Simulation summary

Task: estimate the r2SCAN result for monoclinic Ca<sub>2</sub>GaSi<sub>2</sub> (space group C2/m).
Answer: reflectivity for light of wavelength 450 nm 44 %, reflectivity for light of wavelength 550 nm 41 %, reflectivity for light of wavelength 633 nm 37 % and reflectivity for light of wavelength 650 nm 36 %

Task: estimate the r2SCAN result for LaAuInGa2 (space group Imm2).
Answer: reflectivity for light of wavelength 450 nm 56 %, reflectivity for light of wavelength 550 nm 59 %, reflectivity for light of wavelength 633 nm 59 % and reflectivity for light of wavelength 650 nm 60 %

Q: What does r2SCAN give for tetragonal LuNbOs<sub>2</sub> (space group P4/mmm)?
A: The reflectivity for light of wavelength 450 nm is 57 %, the reflectivity for light of wavelength 550 nm is 56 %, the reflectivity for light of wavelength 633 nm is 56 % and the reflectivity for light of wavelength 650 nm is 56 %.

Q: What does r2SCAN give for tetragonal SrMgIr<sub>2</sub>Si (space group P4/nmm)?
A: The reflectivity for light of wavelength 450 nm is 49 %, the reflectivity for light of wavelength 550 nm is 54 %, the reflectivity for light of wavelength 633 nm is 53 % and the reflectivity for light of wavelength 650 nm is 52 %.

Task: estimate the r2SCAN result for monoclinic Sr<sub>2</sub>RhZn<sub>2</sub> (space group C2/m).
Answer: reflectivity for light of wavelength 450 nm 54 %, reflectivity for light of wavelength 550 nm 58 %, reflectivity for light of wavelength 633 nm 56 % and reflectivity for light of wavelength 650 nm 54 %

Task: estimate the r2SCAN result for Ag3GaAl2 (space group Pmmn).
Answer: reflectivity for light of wavelength 450 nm 75 %, reflectivity for light of wavelength 550 nm 73 %, reflectivity for light of wavelength 633 nm 70 % and reflectivity for light of wavelength 650 nm 70 %

Q: What does r2SCAN give for orthorhombic BaPd<sub>5</sub>Au<sub>7</sub> (space group Imm2)?
A: The reflectivity for light of wavelength 450 nm is 47 %, the reflectivity for light of wavelength 550 nm is 50 %, the reflectivity for light of wavelength 633 nm is 55 % and the reflectivity for light of wavelength 650 nm is 56 %.

Q: What does r2SCAN give for tetragonal Ti<sub>3</sub>Ni<sub>5</sub> (space group P4/mmm)?
A: The reflectivity for light of wavelength 450 nm is 57 %, the reflectivity for light of wavelength 550 nm is 52 %, the reflectivity for light of wavelength 633 nm is 49 % and the reflectivity for light of wavelength 650 nm is 48 %.

Task: estimate the r2SCAN result for tetragonal GdB<sub>2</sub>C<sub>2</sub> (space group P4/mbm).
Answer: reflectivity for light of wavelength 450 nm 23 %, reflectivity for light of wavelength 550 nm 26 %, reflectivity for light of wavelength 633 nm 33 % and reflectivity for light of wavelength 650 nm 36 %

Task: estimate the r2SCAN result for tetragonal BaPdAuSn<sub>2</sub> (space group P4/nmm).
Answer: reflectivity for light of wavelength 450 nm 44 %, reflectivity for light of wavelength 550 nm 64 %, reflectivity for light of wavelength 633 nm 66 % and reflectivity for light of wavelength 650 nm 65 %

Task: estimate the r2SCAN result for NaIrIn3 (space group Cmmm).
Answer: reflectivity for light of wavelength 450 nm 53 %, reflectivity for light of wavelength 550 nm 55 %, reflectivity for light of wavelength 633 nm 55 % and reflectivity for light of wavelength 650 nm 54 %

Q: What does r2SCAN give for Mg3PtAg2 (space group P4/mmm)?
A: The reflectivity for light of wavelength 450 nm is 74 %, the reflectivity for light of wavelength 550 nm is 70 %, the reflectivity for light of wavelength 633 nm is 77 % and the reflectivity for light of wavelength 650 nm is 79 %.

Q: What does r2SCAN give for CaAg2Au4Sn (space group R-3m)?
A: The reflectivity for light of wavelength 450 nm is 74 %, the reflectivity for light of wavelength 550 nm is 73 %, the reflectivity for light of wavelength 633 nm is 73 % and the reflectivity for light of wavelength 650 nm is 73 %.

Task: estimate the r2SCAN result for tetragonal Ta<sub>4</sub>NiB (space group P4/mcc).
Answer: reflectivity for light of wavelength 450 nm 51 %, reflectivity for light of wavelength 550 nm 54 %, reflectivity for light of wavelength 633 nm 59 % and reflectivity for light of wavelength 650 nm 59 %

Q: What does r2SCAN give for tetragonal Mg<sub>4</sub>Ag<sub>5</sub>Sn (space group P4/mmm)?
A: The reflectivity for light of wavelength 450 nm is 77 %, the reflectivity for light of wavelength 550 nm is 78 %, the reflectivity for light of wavelength 633 nm is 76 % and the reflectivity for light of wavelength 650 nm is 75 %.

Task: estimate the r2SCAN result for orthorhombic Cu<sub>7</sub>Zn<sub>2</sub>Al<sub>2</sub> (space group Imm2).
Answer: reflectivity for light of wavelength 450 nm 54 %, reflectivity for light of wavelength 550 nm 61 %, reflectivity for light of wavelength 633 nm 68 % and reflectivity for light of wavelength 650 nm 68 %

Task: estimate the r2SCAN result for tetragonal Mo<sub>3</sub>P (trimolybdenum phosphide) (space group I-42m).
Answer: reflectivity for light of wavelength 450 nm 59 %, reflectivity for light of wavelength 550 nm 62 %, reflectivity for light of wavelength 633 nm 62 % and reflectivity for light of wavelength 650 nm 63 %

Q: What does r2SCAN give for Mg6RhIn (space group R-3m)?
A: The reflectivity for light of wavelength 450 nm is 66 %, the reflectivity for light of wavelength 550 nm is 66 %, the reflectivity for light of wavelength 633 nm is 71 % and the reflectivity for light of wavelength 650 nm is 71 %.

Task: estimate the r2SCAN result for monoclinic Hf<sub>2</sub>PdSb (space group P2<sub>1</sub>/m).
Answer: reflectivity for light of wavelength 450 nm 41 %, reflectivity for light of wavelength 550 nm 42 %, reflectivity for light of wavelength 633 nm 44 % and reflectivity for light of wavelength 650 nm 44 %

Task: estimate the r2SCAN result for tetragonal ZrNi<sub>4</sub>Ge<sub>2</sub> (space group P4<sub>2</sub>/mnm).
Answer: reflectivity for light of wavelength 450 nm 46 %, reflectivity for light of wavelength 550 nm 51 %, reflectivity for light of wavelength 633 nm 58 % and reflectivity for light of wavelength 650 nm 59 %

Task: estimate the r2SCAN result for tetragonal Sc<sub>2</sub>Ni<sub>2</sub>Sn (space group P4/mbm).
Answer: reflectivity for light of wavelength 450 nm 54 %, reflectivity for light of wavelength 550 nm 53 %, reflectivity for light of wavelength 633 nm 57 % and reflectivity for light of wavelength 650 nm 58 %

Q: What does r2SCAN give for Mg2Cu2Al (space group Immm)?
A: The reflectivity for light of wavelength 450 nm is 71 %, the reflectivity for light of wavelength 550 nm is 60 %, the reflectivity for light of wavelength 633 nm is 65 % and the reflectivity for light of wavelength 650 nm is 66 %.

Q: What does r2SCAN give for tetragonal ScTiAl<sub>2</sub> (space group P4/mmm)?
A: The reflectivity for light of wavelength 450 nm is 47 %, the reflectivity for light of wavelength 550 nm is 52 %, the reflectivity for light of wavelength 633 nm is 53 % and the reflectivity for light of wavelength 650 nm is 53 %.

Q: What does r2SCAN give for orthorhombic YZn<sub>2</sub>Ge<sub>2</sub> (space group Cmcm)?
A: The reflectivity for light of wavelength 450 nm is 55 %, the reflectivity for light of wavelength 550 nm is 56 %, the reflectivity for light of wavelength 633 nm is 55 % and the reflectivity for light of wavelength 650 nm is 55 %.